Formula & Space group & Functional & Remark & Result & expt. \\
\hline
orthorhombic Pb$_2$MgWO$_6$ & - & r²SCAN & - & ΔH$_f$ -2.1 eV atom⁻¹ & - \\
Pr$_2$Sc$_3$S$_6$ & C2/m & r2SCAN, from the optical spectrum & - & Drude plasma frequency 4.19 eV & - \\
Cu$_2$ZnO$_4$ & I4$_1$/amd & r2SCAN's bands fitted to HSE06's (with spin-orbit coupling) & - & E$_g$ used (HSE06+SOC) 2.23 eV & - \\
Sb$_3$AsO$_6$(110) surface & P2$_1$ & r²SCAN & perhaps lowered by a distortion & surface formation energy 0.4 J m⁻² & - \\
Zr$_3$Nb$_2$Os$_3$ & P6$_3$/mcm & r2SCAN with the coupling to phonons & - & linear specific heat coefficient at the r2SCAN level 26.12 mJ/(mol K²) & - \\
VF$_2$ & Pbca & r²SCAN & - & ΔH$_f$ -3.0 eV atom⁻¹ & - \\
B3 BeTe & - & r²SCAN & - & ρ$_{calc}$ 5.01 g cm⁻³; ΔE vs. competing phases -465 meV atom⁻¹; E$_{coh}$ 3.50 eV atom⁻¹ & density 5.09 g/cm³, cohesive energy 661 kJ/mol (heats of formation) \\
chalcopyrite BeSnP$_2$ & - & DD-r2SCANH with spin-orbit coupling & - & DD-r²SCANH E$_g$(min. direct) − E$_g$(fundamental) 0.17 eV & - \\
KMgHF$_2$ & P4/mmm & r2SCAN+rVV10 & - & magnetic moment 0.0 μ_B/atom & - \\
Cs3AlBi2 & P21/c & r2SCAN+rVV10 & - & lattice thermal conductivity along the a axis at 300 K from the Boltzmann transport equation with r2SCAN 0.19 W/m·K; b-axis κ$_l$ at T = 300 K obtained by solving the BTE with the r²SCAN functional 0.16 W/m·K; κ$_L$,c(300 K) from DFT (r2SCAN) + phonon BTE 0.16 W/m·K; Λ$_{50}$ at 300 K (phonon BTE, r2SCAN) 7.0 nm; average LTC at 300 K excluding isotope scattering, from r2SCAN Boltzmann transport calculations 0.17 W/m·K; τ$_{4ph}$⁻¹/τ$_{tot}$⁻¹ for heat-carrying modes (r2SCAN-BTE, T = 300 K) 15.9 % & - \\
YSc$_2$Zr$_2$N$_5$(010) surface & C2/m & r²SCAN & - & workfunction 1.9 eV & - \\
NiAs-type MgTe & P63/mmc & r²SCAN & - & ΔH$_f$ -1.0 eV atom⁻¹ & MgTe (wurtzite, P63mc): formation enthalpy -209.3 kJ/mol (298 K) \\